Q: What does r2SCAN give for a (010)-oriented surface of Ba3Ge4Zn4 (Immm, No. 71) (outermost layer Ba3Ge4Zn4, subsurface Ba3Ge4Zn4)?
A: The change in distance of the outermost Ba atoms from the slab midplane on relaxation is -0.09 Å.

Task: estimate the r²SCAN+rVV10 result for the (100) surface of Pb2PdBr6 (P21/c) (ending in Br over Pb).
Answer: change in distance of the outermost Br atoms from the slab midplane on relaxation 0.42 Å

Q: What does r2SCAN give for a (21-30)-oriented surface of 4H-SZn (outermost layer half a plane of Zn2S2, subsurface SZn)?
A: The change in distance of the outermost Zn atoms from the slab midplane on relaxation is -0.26 Å and the change in distance of the outermost S atoms from the slab midplane on relaxation is 0.17 Å.

Task: estimate the r2SCAN result for a (110)-oriented surface of PTi3 (P42/n, No. 86) (outermost layer 2 Ti, subsurface TiP).
Answer: change in distance of the outermost Ti atoms from the slab midplane on relaxation -0.19 Å

Q: What does r2SCAN give for a (112)-oriented surface of S2Sr (I4/mcm, No. 140) (outermost layer half a plane of Sr2S2, subsurface S)?
A: The change in distance of the outermost S atoms from the slab midplane on relaxation is 0.03 Å and the change in distance of the outermost Sr atoms from the slab midplane on relaxation is -0.30 Å.

Task: estimate the r2SCAN result for the (001) surface of BaIn (Cmcm) (ending in BaIn over BaIn).
Answer: change in distance of the outermost Ba atoms from the slab midplane on relaxation 0.18 Å and change in distance of the outermost In atoms from the slab midplane on relaxation -0.09 Å

Q: What does r²SCAN+rVV10 give for a (-111)-oriented surface of C20H12FeN8Pd (P-1, No. 2) (outermost layer H, subsurface H (out of CH), half a plane of N, half a plane of C, C, half a plane of N, C (out of CH), CH2 and C)?
A: The change in distance of the outermost H atoms from the slab midplane on relaxation is -0.08 Å.

Q: What does r2SCAN give for a (121)-oriented surface of olivine GeMn2S4 (outermost layer S, subsurface 2 S)?
A: The change in distance of the outermost S atoms from the slab midplane on relaxation is -0.04 Å.

Task: estimate the r2SCAN result for a (111)-oriented surface of BCoFe (Fmmm, No. 69) (outermost layer Co, subsurface B).
Answer: change in distance of the outermost Co atoms from the slab midplane on relaxation -0.10 Å

Task: estimate the r2SCAN result for a (110)-oriented surface of BaO3Sn2 (C2/c, No. 15) (outermost layer O, subsurface 2 Sn, O and Ba2O2).
Answer: change in distance of the outermost O atoms from the slab midplane on relaxation -0.58 Å

Q: What does r2SCAN give for a (201)-oriented surface of Ge4InNi2Tm4 (C2/m, No. 12) (outermost layer Tm, subsurface Ge)?
A: The change in distance of the outermost Tm atoms from the slab midplane on relaxation is -0.12 Å.

Task: estimate the r²SCAN+rVV10 result for the (10-10) surface of BaAuAs (P63/mmc) (ending in half a plane of Ba over AuAs).
Answer: change in distance of the outermost Ba atoms from the slab midplane on relaxation -0.27 Å

Task: estimate the r²SCAN+rVV10 result for a (120)-oriented surface of Bi6In2Sr5 (Pbam, No. 55) (outermost layer half a plane of Sr, subsurface SrBi).
Answer: change in distance of the outermost Sr atoms from the slab midplane on relaxation -0.42 Å

Q: What does r²SCAN+U give for a (001)-oriented surface of brownmillerite-type Ca2FeGaO5 (outermost layer 2 O, subsurface O)?
A: The change in distance of the outermost O atoms from the slab midplane on relaxation is -0.33 Å.

Q: What does r2SCAN give for a (100)-oriented surface of orthorhombic CaO3Ti (Pnma, No. 62) (outermost layer 2 O, subsurface Ca)?
A: The change in distance of the outermost O atoms from the slab midplane on relaxation is -0.21 Å.

Q: What does r2SCAN give for a (01-12)-oriented surface of norsethite BaC2MgO6 (R-3m, No. 166) (outermost layer O, subsurface C, 2 O and BaMg)?
A: The change in distance of the outermost O atoms from the slab midplane on relaxation is -1.46 Å.